Calculated properties

[r²SCAN] tetragonal KAgHgS2 [I-4m2, #119]: theoretical Eg = 0.52 eV
[r2SCAN+U] tetragonal KLaFe2O5 [P4/mmm, #123]: E_form = -2.35 eV atom⁻¹
[r2SCAN+rVV10] trigonal CrAt3 [P-31c, #163]: magnetization M = 0.75 μ_B/atom
[GGA-PBEsol] cubic NaFeH3 [Pm-3m, #221]: magnetization M = 0.36 μ_B/atom
[r2SCAN+U] rhombohedral BaNi3V2O8(OH)2 [R-3m, #166] (remark: the magnetic order is undecided): magnetization M = 0.33 μ_B/atom
[r²SCAN] tetragonal KVAs [P4/nmm, #129]: magnetization M = 0.00 μ_B/atom
[DD-RSH-CAM with spin-orbit coupling] MgHgSiS4 [I-4]: theoretical Eg = 3.86 eV
[r²SCAN] Gd3Pd3Sb2As [P3m1]: crystal density = 8.75 g cm⁻³, signed distance to the hull of all other phases (positive above) = 42 meV per atom, cohesive energy = 4.77 eV atom⁻¹
[GGA-PBE] hexagonal HoAu3 [P6_3/mmc, #194]: E_form = -0.69 eV atom⁻¹
[r²SCAN] rhombohedral NiMn2FeO6 [R3, #146]: E_form = -1.79 eV atom⁻¹
[PBEsol+U+V (U and V by linear response)] monoclinic Ca2MnCl6 [C2/m, #12], element: Mn: largest atomic magnetic moment from PBEsol+U+V = 4.50 μ_B
[r²SCAN] BaCeO3 [Pnma]: crystal density = 6.30 g cm⁻³, signed distance to the hull of all other phases (positive above) = -39 meV per atom, cohesive energy = 6.33 eV atom⁻¹ [experimental value: density 6.355 g/cm³ (perovskite type, X-ray cell volume)]
[r2SCAN+U] monoclinic La2MnPtO6 [P2_1/c, #14]: magnetization M = 0.00 μ_B/atom
[r²SCAN] hexagonal Au2InSn2 [P6_3mc, #186]: bulk modulus = 78 GPa
[HSE] K4Ta3NbO12 [R-3m]: E_form = -2.70 eV atom⁻¹
[r²SCAN] B2 ScCo: crystal density = 5.58 g cm⁻³, signed distance to the hull of all other phases (positive above) = -79 meV per atom, cohesive energy = 4.67 eV atom⁻¹, electronic density of states at the Fermi level N(EF) = 0.28 per eV per atom